When SiH3OH* → SiH3* + OH* on Mo(110) is calculated with harmonic transition-state theory on optB88-vdW//rev-vdW-DF2 (remark: the same calculation in rev-vdW-DF2 missed its lab check on barriers; it probably has a faster way to split), the decadic logarithm of the forward rate coefficient in s⁻¹ at 200 °C is 6.4, the decadic logarithm of the forward rate coefficient in s⁻¹ at 300 °C is 7.5, the decadic logarithm of the forward rate coefficient in s⁻¹ at 400 °C is 8.3, the log10 of the reverse rate coefficient in s⁻¹ per surface site at 300 °C, for unit coverages of the reacting species is 4.6 and the log10 of the fraction of gas-phase collisions with the surface that lead to reaction at 300 °C is 0.0. We ran harmonic transition-state theory on rev-vdW-DF2 on the reaction Ru(cyclo[CCHCHCHCH])(Cp)* → Ru(Cp)* + cyclo[CCHCHCHCH]* on Ru(10-15) (remark: this method missed its lab check on barriers) and found that its decadic logarithm of the forward rate coefficient in s⁻¹ at 200 °C is 4.2, its decadic logarithm of the forward rate coefficient in s⁻¹ at 300 °C is 5.7, its decadic logarithm of the forward rate coefficient in s⁻¹ at 400 °C is 6.8 and its log10 of the reverse rate coefficient in s⁻¹ per surface site at 300 °C, for unit coverages of the reacting species is -2.3. When the reaction of SiH4* with Br* to form SiH3* and HBr* on Si-terminated C49-TiSi2(021) (cell with a < c < b) is calculated with harmonic transition-state theory on optB88-vdW//rev-vdW-DF2 (remark: the same calculation in rev-vdW-DF2 missed its lab check on barriers; DFT didn't follow the whole path), the log10 of the forward rate coefficient in s⁻¹ per surface site at 200 °C, for unit coverages of the reactants is 3.2, the log10 of the forward rate coefficient in s⁻¹ per surface site at 300 °C, for unit coverages of the reactants is 4.8, the log10 of the forward rate coefficient in s⁻¹ per surface site at 400 °C, for unit coverages of the reactants is 5.9 and the log10 of the reverse rate coefficient in s⁻¹ per surface site at 300 °C, for unit coverages of the reacting species is 9.9. We ran harmonic transition-state theory on RPBE//rev-vdW-DF2 on the bond scission of adsorbed CHCF2 that gives CCF2* and H* on iridium (111) and found that its decadic logarithm of the forward rate coefficient in s⁻¹ at 200 °C is 9.5, its decadic logarithm of the forward rate coefficient in s⁻¹ at 300 °C is 10.2, its decadic logarithm of the forward rate coefficient in s⁻¹ at 400 °C is 10.7 and its log10 of the reverse rate coefficient in s⁻¹ per surface site at 300 °C, for unit coverages of the reacting species is 7.6. When the surface reaction CCO_ads → CO_ads + C_ads over W(110) is calculated with harmonic transition-state theory on r²SCAN+rVV10//rev-vdW-DF2 (remark: the same calculation in rev-vdW-DF2 missed its lab check on barriers), the decadic logarithm of the forward rate coefficient in s⁻¹ at 200 °C is 4.3, the decadic logarithm of the forward rate coefficient in s⁻¹ at 300 °C is 6.0, the decadic logarithm of the forward rate coefficient in s⁻¹ at 400 °C is 7.1 and the log10 of the reverse rate coefficient in s⁻¹ per surface site at 300 °C, for unit coverages of the reacting species is 1.6. We ran harmonic transition-state theory on RPBE//rev-vdW-DF2 on the reaction acac* + HI* → Hacac* + I* on Rh(111) (Hacac: acetylacetone (enol), acac: acetylacetonate) (remark: no saddle, as the path falls straight to the products) and found that its log10 of the forward rate coefficient in s⁻¹ per surface site at 200 °C, for unit coverages of the reactants is 11.0, its log10 of the forward rate coefficient in s⁻¹ per surface site at 300 °C, for unit coverages of the reactants is 11.1, its log10 of the forward rate coefficient in s⁻¹ per surface site at 400 °C, for unit coverages of the reactants is 11.3 and its log10 of the reverse rate coefficient in s⁻¹ per surface site at 300 °C, for unit coverages of the reacting species is -1.6.